Calculated properties

- La3IrSn2 (Pnma, #62): r2SCAN cell volume per atom 30 Å³/atom
- Co2Ge3 (C2/c, #15): r2SCAN principal EFG component Vzz at the Co site -2.91 ×10²¹ V/m², asymmetry parameter of the electric field gradient at Co 0.88, absolute value of the nuclear quadrupole coupling constant of cobalt 29.5 MHz, highest Co NQR frequency 5.80 MHz